Within PBEsol, the Re-Pd-Ag-In compound RePdAgIn [No. 216] is found to have a net magnetization of 0.53 μB per atom. Within LDA, Ni ((111) plane strained biaxially by +1.5%) is found to have a net magnetization of 0.61 μB per atom. When unstrained Ni (fcc, Fm-3m) is measured, the saturation moment per atom is 0.61 μB (0 K). Within LDA, the Mn-Fe-Co-Pd compound MnFeCo3Pd3 [No. 47] (applied [100]–[001] shear of +1.5%) is found to have a net magnetization of 1.27 μB per atom. MnFeCo3Ni3 [P-4m2] (-2% biaxial strain in the (001) plane) was studied in r2SCAN, where its net magnetization equals 1.74 μB per atom. the calcium manganese rhodium oxide Ca7MnRh2O12 [No. 155] was studied in PBE+U, where its net magnetization equals 0.14 μB per atom. Within PBEsol, the cobalt magnesium chromium oxide CoMgCr4O8 [No. 216] (remark: not the ground state) is found to have a net magnetization of 1.07 μB per atom. the Mn-Fe-Pt-Ni compound MnFe4Pt2Ni3 [No. 6] was studied in PBE, where its net magnetization equals 1.70 μB per atom. the Pd-Fe compound Pd3Fe [No. 166] was studied in PBEsol, where its net magnetization equals 0.96 μB per atom. Measurements on Pd3Fe (Cu3Au type, Pm-3m) find a saturation moment per atom of 1.09 μB (0 K, ordered state).